Calculated properties

SnSeTe in P63mc / LAK / density of states within about 0.2 eV of the Fermi level: 0.502 states/eV per atom
ZnCd$_{2}$S$_{3}$ in I-4m2, No. 119 / LDA / volume: 21.9 Å³/atom
Ge$_{5}$STe$_{4}$ in I4/mmm, No. 139 / LDA (remark: doubtful: it includes the strain energy of another functional's geometry) / formation energy: -0.07 eV/atom
Na2PdI6 in I4/mmm / PBEsol / volume: 34.5 Å³/atom
K$_{3}$P in P6$_{3}$/mmc, No. 194, [1-100], [0001] shear strain component = +1.8% / PBE / theoretical smallest direct gap: 0.321 eV
MnMo in Cmmm, No. 65, +1% axial strain in the [100] direction / MS2 / net magnetic moment: 0.67 μB/atom
6R-CaGe2 in R-3m / revTPSS / formation energy: -0.56 eV/atom
Cu3Au-type Ir$_{3}$Nb / r²SCAN+rVV10 / density of states within about 0.2 eV of the Fermi level: 0.346 states/eV per atom / mean Fermi velocity: 6.443 10⁵ m/s / shear modulus (Hill average): 221.4 GPa / Young's modulus (Hill average): 547.4 GPa / elastic constant C11: 571.1 GPa / elastic constant C12: 233.0 GPa
M'-type TaYO$_{4}$ / PBE / mean electron effective mass: 1.84 m_e
CoCl2, sheet / PBE+U / net magnetic moment: 1.00 μB/atom
SnGeO$_{4}$ in Cmmm, No. 65 / PBE / volume: 11.2 Å³/atom
sphalerite-type CdSe, +3% axial strain in the [001] direction / r²SCAN / lowest optical phonon at the zone centre (negative if imaginary): 160.5 cm⁻¹